With r2SCAN meta-GGA, we obtain for the Ta-doped (10-12)[1-210] symmetric tilt GB in hcp Ru (X_Ru substitutional at the GB, distance to GB plane 1.3 Å, one X atom per 0.69 nm²) (remark: this method missed its lab check) a segregation energy from a substitutional site in bulk Ru (negative if bound) of -0.23 eV.